First-principles data

Compound, Space group, Case, Functional, Result
Pt2AgZn intermetallic, P4/mmm, at 6 GPa, PET-OMat-S (machine-learned potential), atomic volume 15 Å3/atom
Al3N2P, P3m1, -, BEEF-vdW, atomic volume 14 Å3/atom
Mo3S4SeTe, Cm, at 6 GPa, LDA, atomic volume 17 Å3/atom
ZrZn2Ga intermetallic, I4/mmm, on the lattice of ZrAu2Ga, r²SCAN, average nearest-neighbour interatomic distance 2.915 Å; ⟨d⟩ from the Zn site to its 12 NNs 2.955 Å
InSiP, R3m, -, PBEsol, Debye temperature from elastic constants 358.5 K; reciprocal of the direction-averaged inverse hole effective mass 0.206 m₀
Mg2PtCu intermetallic, Cmmm, on the lattice of Mg2PtPd, HSE06, calculated bandgap 0.0 eV
CsY2TlS4, P-6m2, -, MACE-MPA-0 (machine-learned potential), elastic stiffness coefficient c44 20.66 GPa; isotropic Poisson ratio (VRH) 0.261; isotropic aggregate V_P 3.916 km s⁻¹; polycrystalline shear wave velocity 2.227 km s⁻¹; Debye temperature from elastic constants 242.4 K
MnSeF, P3m1, +1.5% shear strain between [11-20] and [1-100], r2SCAN+rVV10, minimum optical phonon frequency ω_min at the Γ point (imaginary modes negative) 147.0 cm⁻¹